DFT results

Si dangling bond (backed by one Ge, one O and one Si) near the interface of HfO2/SiO2 on Si0.75Ge0.25(001) strained to Si, 0.6 Å into the Si0.75Ge0.25 from interface 1, the upper (001) face of Si0.75Ge0.25 against SiO2, total charge 0, reaction: Si• + H2S → Si-SH + H | r2SCAN (remark: one path at one site in one model; the released atom ends up bonded, not free; more than one step, with one saddle converged; not checked against measurements) | saddle-point energy relative to the neutral dangling bond and H2S at infinite separation: 1.03 eV